r²SCAN ΔSCF on r²SCAN+rVV10 geometries predicts that an F atom (bonded to 2 Hf of the surface; accepting an H bond from O) of reacted hexafluorobutadiene (split into F (on Hf) and C4F5 (on O)) on hydroxylated (1̄11) surface of monoclinic HfO₂ (2.3 terminal OH/nm², 2.3 bridging OH/nm², 2.3 H₂O/nm²) (surface concentration Γ = 0.76 nm⁻²) (remark: its lab check passed, but had no case like this; other products may be lower) has a F 1s core ionization energy (relative to the vacuum level of the surface with no adsorbate, calibrated using one experimental peak) of 689.68 eV.
PBEsol ΔSCF on r²SCAN+rVV10 geometries predicts that an F atom (bonded to S; one of 2 alike) of intact adsorbed SF4 on O-precovered Ru(0001) (0.25 ML, hcp sites, 2×2) (surface concentration Γ = 0.99 nm⁻²) (remark: its lab check passed, but had no case like this; at best metastable, as a reacted form is lower; a bond of the surface opens) has a F 1s BE (vs. E_F, one-point calibration to experiment) of 684.82 eV.
r²SCAN ΔSCF predicts that an added F atom (bonded to 1 Zr at 2.15 Å and 3 Ti at 2.18 to 2.22 Å; 1.1 Å outside the electrode's outer plane that the polarization points towards) at F on O's site (1.1 Å outside the electrode's outer plane that the polarization points towards) in a stack of orthorhombic Hf₀.₅Zr₀.₅O₂ thin film between (111)-oriented TiN electrodes (remark: atoms' shifts narrowly missed their lab check; one small model of the interface; includes a wider rearrangement of the stack; atoms move off their sites; the stack's own moments are left out; the oxide's binding energies are probably too high) has a Fermi-level-referenced F 1s binding energy (calibrated with one measured line) of 687.03 eV.
r²SCAN ΔSCF on r²SCAN+rVV10 geometries predicts that a surface F atom (bonded to Al, and to In of the adsorbate; 0.1 Å below the adsorbate-free surface's top heavy atom) beside intact adsorbed InMe3 on AlN(0001) with 0.75 F per top-layer Al atom (surface concentration Γ = 1.00 nm⁻²) (remark: its lab check passed, but had no case like this; the slab has an unscreened polarization field; partly dissociated, with a bond stretched by over 18%; the slab's own field lowers the top's lines by roughly 0.55 eV against the substrate's; at best metastable, as a reacted form is lower; a bond of the surface opens) has a F 1s core ionization energy (relative to the vacuum level of the surface with no adsorbate, calibrated using one experimental peak) of 692.22 eV.
HSE06 ΔSCF on r²SCAN+rVV10 geometries gives an F atom (in a molecule with no bond to the surface; bonded to C; one of 8 alike) of intact adsorbed octafluorocyclobutane on bare amorphous InGaZnO4 (coverage 0.86 per nm²) (remark: its lab check passed, but had no case like this; one small patch, and a learned potential made the glass) a F 1s core ionization energy (relative to the vacuum level of the surface with no adsorbate, calibrated using one experimental peak) of 694.04 eV.
r²SCAN ΔSCF on r²SCAN+rVV10 geometries gives a surface F atom (bonded to Ti of the adsorbate; 0.4 Å above the adsorbate-free surface's top heavy atom) beside reacted Ti(NMe2)4 (split into C6H18FN3Ti (with F from the slab, with no bond to the surface) and C2H6N (on Si)) on F-terminated Si(100)-(2×1) (one F per dimer atom) (surface concentration Γ = 0.85 nm⁻²) (remark: its lab check passed, but had no case like this; other products may be lower) a F 1s core ionization energy (relative to the vacuum level of the surface with no adsorbate, calibrated using one experimental peak) of 690.01 eV.
PBEsol ΔSCF on r²SCAN+rVV10 geometries predicts that an F atom (bonded to Si; the higher in binding energy of 2 such) of intact adsorbed SiF4 on bare (0001) face of beta-Si₃N₄ (surface concentration Γ = 0.67 nm⁻²) (remark: its lab check passed, but had no case like this; the surface is metastable, as it has a lower form; partly dissociated, with a bond stretched by over 18%; at best metastable, as a reacted form is lower) has a F 1s core ionization energy (relative to the vacuum level of the surface with no adsorbate, calibrated using one experimental peak) of 693.26 eV.
HSE06 ΔSCF on r²SCAN+rVV10 geometries predicts that an F atom (bonded to As of the surface) of reacted F2 (split into F (on As) and F (on Ga)) on bare GaAs(110) (coverage 0.74 per nm²) (remark: its lab check passed, but had no case like this; other products may be lower) has a F 1s core ionization energy (relative to the vacuum level of the surface with no adsorbate, calibrated using one experimental peak) of 689.30 eV.
PBEsol ΔSCF on r²SCAN+rVV10 geometries gives an F atom (in F4Mo; bonded to Mo; F-Mo 1.83 Å) of reacted MoF6 (split into F4Mo (on Ga and O) and 2 × F (on Ga)) on bare (010) face of beta-Ga₂O₃ (surface concentration Γ = 0.73 nm⁻²) (remark: its lab check passed, but had no case like this; the surface is metastable, as it has a lower form; other products may be lower; less sure, as electrons probably drifted into a level that the hole pulls down) a F 1s core ionization energy (relative to the vacuum level of the surface with no adsorbate, calibrated using one experimental peak) of 690.89 eV.
r²SCAN ΔSCF on r²SCAN+rVV10 geometries predicts that an F atom (bonded to Si of the surface; F-surface Si 1.63 Å) of reacted SF6 (split into F4S (with no bond to the surface) and 2 × F (on Si)) on Si0.5Ge0.5(100), with OH on each dimer's Si and H on its Ge, on alternate sides of the row (coverage 0.82 per nm²) (remark: its lab check passed, but had no case like this; one random arrangement of the alloy; other products may be lower) has a F 1s core ionization energy (relative to the vacuum level of the surface with no adsorbate, calibrated using one experimental peak) of 690.20 eV.
PBEsol ΔSCF on r²SCAN+rVV10 geometries predicts that an F atom (bonded to C; one of 3 alike) of intact adsorbed CF3COOH on distorted form of the adsorbate-free c-TaN(100) surface (surface concentration Γ = 0.65 nm⁻²) (remark: its lab check passed, but had no case like this; the thin slab distorts; the surface is metastable, as it has a lower form; the slab is probably too thin, so it may be 0.4 eV off) has a F 1s BE (vs. E_F, one-point calibration to experiment) of 687.94 eV.
r²SCAN ΔSCF on r²SCAN+rVV10 geometries predicts that an F atom (bonded to B, and to Zr of the surface; accepting an H bond from O; one of 2 alike) of intact adsorbed BF3 on (1̄11)-oriented monoclinic ZrO₂ after surface hydroxylation (4.5 × 10¹⁴ OH/cm² in bridging sites) (surface concentration Γ = 0.75 nm⁻²) (remark: its lab check passed, but had no case like this; a bond of the surface opens) has a F 1s core ionization energy (relative to the vacuum level of the surface with no adsorbate, calibrated using one experimental peak) of 691.12 eV.